Task: estimate the r²SCAN result for monoclinic Mg4Ag2Ga3 (#12).
Answer: Ag-site Vzz -1.61 ×10²¹ V/m² and ηQ(Ag) 0.89

Task: estimate the r²SCAN+rVV10 result for orthorhombic La5Sn2Bi2 (#64).
Answer: Sn-site Vzz 14.3 ×10²¹ V/m², ηQ(Sn) 0.12, Bi-site Vzz 11.9 ×10²¹ V/m², ηQ(Bi) 0.81, Bi quadrupolar coupling constant CQ (absolute value) 122 MHz and Bi NQR frequency ν_NQR (highest line) 19.2 MHz

Q: What does r²SCAN give for monoclinic SnBF4 (#14)?
A: The Sn-site Vzz is 39.7 ×10²¹ V/m², the ηQ(Sn) is 0.76, the B-site Vzz is 0.32 ×10²¹ V/m², the ηQ(B) is 0.53, the B quadrupolar coupling constant CQ (absolute value) is 0.313 MHz and the B NQR frequency ν_NQR (highest line) is 0.164 MHz.

Task: estimate the r²SCAN result for LaInSnGe (Pmmm).
Answer: La-site Vzz 4.30 ×10²¹ V/m², ηQ(La) 0.23, La quadrupolar coupling constant CQ (absolute value) 21.4 MHz, La NQR frequency ν_NQR (highest line) 4.57 MHz, In-site Vzz 7.89 ×10²¹ V/m² and ηQ(In) 0.47

Q: What does r²SCAN give for tetragonal V5B2S (#140)?
A: The B-site Vzz is 0.38 ×10²¹ V/m², the ηQ(B) is 0.40, the B quadrupolar coupling constant CQ (absolute value) is 0.369 MHz, the B NQR frequency ν_NQR (highest line) is 0.189 MHz, the S-site Vzz is 3.31 ×10²¹ V/m² and the ηQ(S) is 0.00.

Task: estimate the r²SCAN result for orthorhombic Mg14HfNb (#38).
Answer: Hf-site Vzz -9.92 ×10²¹ V/m², ηQ(Hf) 0.49, Hf quadrupolar coupling constant CQ (absolute value) 808 MHz, Hf NQR frequency ν_NQR (highest line) 169 MHz, Nb-site Vzz -1.20 ×10²¹ V/m² and ηQ(Nb) 0.56

Task: estimate the r²SCAN+U result for tetragonal copper ferrite (CuFe2O4) (#91).
Answer: Cu-site Vzz -21.0 ×10²¹ V/m², ηQ(Cu) 0.03, Cu quadrupolar coupling constant CQ (absolute value) 112 MHz and Cu NQR frequency ν_NQR (highest line) 55.9 MHz

Q: What does r²SCAN give for Ti5Ni2Ge (I4/mcm)?
A: The Ni-site Vzz is 7.93 ×10²¹ V/m², the ηQ(Ni) is 0.18, the Ni quadrupolar coupling constant CQ (absolute value) is 31.1 MHz, the Ni NQR frequency ν_NQR (highest line) is 15.6 MHz, the Ge-site Vzz is 7.08 ×10²¹ V/m² and the ηQ(Ge) is 0.00.

Task: estimate the r²SCAN result for La(SeO4)Cl (C2/m).
Answer: Cl-site Vzz 3.15 ×10²¹ V/m², ηQ(Cl) 0.47, Cl quadrupolar coupling constant CQ (absolute value) 6.22 MHz and Cl NQR frequency ν_NQR (highest line) 3.22 MHz

Q: What does r²SCAN give for orthorhombic Sr2PdO4 (#55)?
A: The Sr-site Vzz is -11.5 ×10²¹ V/m², the ηQ(Sr) is 0.59, the Sr quadrupolar coupling constant CQ (absolute value) is 84.7 MHz and the Sr NQR frequency ν_NQR (highest line) is 13.7 MHz.

Task: estimate the r²SCAN result for tetragonal Sr2Pd3AgAs4 (#115).
Answer: Sr-site Vzz 0.84 ×10²¹ V/m², ηQ(Sr) 0.93, Sr quadrupolar coupling constant CQ (absolute value) 6.20 MHz, Sr NQR frequency ν_NQR (highest line) 0.957 MHz, Ag-site Vzz 0.80 ×10²¹ V/m² and ηQ(Ag) 0.00

Task: estimate the r²SCAN result for triclinic Er2Zn(SO4)2(TeO3)2 (#2).
Answer: S-site Vzz 1.63 ×10²¹ V/m², ηQ(S) 0.71, S quadrupolar coupling constant CQ (absolute value) 2.73 MHz and S NQR frequency ν_NQR (highest line) 1.48 MHz